Computed values

the reaction N2H4* + F* → NH2NH* + HF* on Mo(110) precovered with 7.1 F per nm², 1.12 nm² cell
functional: harmonic transition-state theory on optB88-vdW//rev-vdW-DF2
remark: the same calculation in rev-vdW-DF2 missed its lab check on clean surfaces' barriers; the layer rearranges into a higher form than its reference, and a lower one may exist; an adsorbed state may be short-lived
log₁₀(k_−1/s⁻¹), reverse step, per site with θ = 1 for each reacting adsorbate, T = 300 °C: 10.6

elementary step Ru(CO)5* + * → Ru(CO)4* + CO* on Ru(0001)
functional: harmonic transition-state theory on RPBE//rev-vdW-DF2
remark: it probably has a faster way to split; a reactant or product has no intact minimum
log₁₀(k_−1/s⁻¹), reverse step, per site with θ = 1 for each reacting adsorbate, T = 300 °C: 9.1